Computed values

## GeYZn (P6₃/mmc)
HSE06+SOC results
S (undoped, τ ∝ 1/DOS, 300 K): -3 μV/K
S (undoped, τ ∝ 1/DOS, 600 K): -4 μV/K
S (undoped, τ ∝ 1/DOS, 900 K): -5 μV/K